FeCu2Sn4 (I4/mmm, No. 139) / DFT-r2SCAN / volume: 19 Å³ per atom
TiFe5 (F-43m, No. 216), at 5 GPa / DFT-PBEsol / lowest optical phonon at the zone centre (negative if imaginary): 164.8 cm⁻¹
LaPdGaAl (R3m, No. 160) / HISS / density of states within about 0.2 eV of the Fermi level: 0.426 states/eV per atom / mean Fermi velocity: 5.620 10⁵ m/s
Y2TiRh3 (P4/mmm, No. 123) / DFT (LDA) / formation energy: -0.8 eV per atom